{"formula": "C4H2N10O7", "sg": "No. 7", "case": "at 3 GPa", "xc": "DD-PBE0", "theoretical band gap [eV]": 4.16}